Computed values

PBE run on CsLiCrO4 [F-43m] finished: lowest ω_opt(Γ) (< 0 if imaginary) = -37.44 cm-1